At the r2SCAN level, Ag$_4$InF$_8$ (space group R-3m, No. 166) (remark: elastically unstable) shows a density ρ of 5.19 g/cm^3.
According to r2SCAN, Sc$_2$Pd$_6$Ga (space group R-3m, No. 166) has a density ρ of 8.76 g/cm^3.
At the r2SCAN level, Ti4CuZnC2 (space group P-6m2) shows a density ρ of 5.38 g/cm^3.
As measured, FeTiO3 (ilmenite, R-3) has a density of 4.788 g/cm³ (at STP). According to r2SCAN+U, FeTiO3 (space group P1) has a density ρ of 4.74 g/cm^3.